Computed values

When Fe4Ir5Ga (P4/mmm) is calculated with r²SCAN, the nearest-neighbour bond length d(Fe–Ir) is 2.58 angstrom and the nearest-neighbour bond length d(Ir–Ga) is 2.60 angstrom.